a-Si3N4 surface bearing 4.3 NH2 groups and 4.3 NH groups per nm², reaction N-H* + WCl5 → N-WCl4* + HCl, 1.16 nm² periodic slab model; HSE06-D3(BJ)//r²SCAN+rVV10 (remark: r2SCAN+rVV10 missed its lab check on barriers; includes a surface proton's move; its edge-sharing tetrahedra may be unusually reactive; one patch of a glass that a learned potential made; other bonds change too; the slab has a lower form); transition-state energy relative to the adsorbed state 0.84 eV